First-principles data

amorphous In-Ga-Zn-O (In:Ga:Zn = 10:1:1), In atom (bonded to 5 O; to 6 O without the defect; 2.51 Å from the defect) at an O vacancy (charge +2; the missing O was bonded to 4 In; nearest metals In at 2.2 Å, In at 2.5 Å, In at 2.6 Å, In at 2.6 Å and In at 3.7 Å) / HSE06 on r2SCAN geometries (remark: such values missed their lab check, which had only other elements; a learned potential made the glass) / nuclear quadrupole interaction constant C_Q(¹¹⁵In) 188 MHz
amorphous InGaZnO4 of low density (5.24 g/cm³), In atom (bonded to 5 O; 3.66 Å from the defect) at interstitial H (charge +1; as a hydroxyl; nearest metals Ga at 2.4 Å, Zn at 2.5 Å, Ga at 2.7 Å, Ga at 3.4 Å and Zn at 3.5 Å) / r²SCAN (remark: such values missed their lab check, which had only other elements; a learned potential made the glass) / nuclear quadrupole interaction constant C_Q(¹¹⁵In) -381 MHz / η$_Q$ 0.62
amorphous In-Ga-Zn-O (In:Ga:Zn = 3:1:2), In atom (bonded to 5 O; to 6 O without the defect; 3.42 Å from the defect) at an O vacancy holding two H (charge 0; as two H on metals; the missing O was bonded to 1 In, 1 Ga and 2 Zn; nearest metals Zn at 1.9 Å, Ga at 1.9 Å, Zn at 2.2 Å, In at 2.8 Å and Ga at 3.4 Å) / HSE06 on r2SCAN geometries (remark: such values missed their lab check, which had only other elements; a learned potential made the glass) / nuclear quadrupole interaction constant C_Q(¹¹⁵In) 230 MHz
amorphous In-Ga-Zn-O (In:Ga:Zn = 1:2:1), In atom (with a share of the trapped electrons; neighbours O at 2.22, 2.23 and 2.45 Å; nearest metal Ga at 2.95 Å; 2.9 Å from the defect) at interstitial H (charge -1; as a hydroxyl; nearest metals Ga at 2.3 Å, In at 2.5 Å, Ga at 2.6 Å, In at 2.8 Å and Ga at 2.9 Å) / LAK on r2SCAN geometries (remark: such values missed their lab check, which had only other elements; a learned potential made the glass; it may ionize in a larger cell; metals trap two of the electrons, and in HSE06 such forms are almost never as stable as charge +1; includes a lasting rearrangement of the glass) / nuclear quadrupole interaction constant C_Q(¹¹⁵In) 253 MHz / η$_Q$ 0.59